Compound, Space group, System, Functional, Remark, Result
Ti2MoAu(110) surface, "P4/mmm, #123", d_slab = 9.1 Å, HSEsol, -, computed band gap 0.00 eV
CsNaHgS2, "Cmme, #67", -, r²SCAN, -, computed widest DOS gap near the Fermi level EF 2.796 eV; computed E_LUMO − E_HOMO 2.796 eV
Mg6Sn5Bi, Immm, "(001) surface, 7.2 Å film", r²SCAN+D3(BJ), doubtful, density of electronic states g(E) within roughly 0.2 eV on either side of the Fermi level 0.383 states/eV per atom
NbV3O10, "Pm, #6", -, LDA, doubtful: it includes the strain energy of another functional's geometry, ΔHf -2.73 eV atom⁻¹
Nb3Rh(110) surface, "Fm-3m, #225", d_slab = 9.0 Å, HSE06, doubtful: it includes the strain energy of another functional's geometry, E_surf 2.48 J/m²
Ru3CuAl2, P-3m1, "(10-10) surface, 3.6 Å film", BEEF-vdW, -, density of electronic states g(E) within roughly 0.2 eV on either side of the Fermi level 1.341 states/eV per atom
Sr2MnCu3As4, "P-4m2, #115", -, SevenNet-0 (machine-learned potential), not the ground state, C44 23.04 GPa; VRH Poisson's ratio 0.369
TiCo, Cmcm, -, HSE12, -, density of electronic states g(E) within roughly 0.2 eV on either side of the Fermi level 0.160 states/eV per atom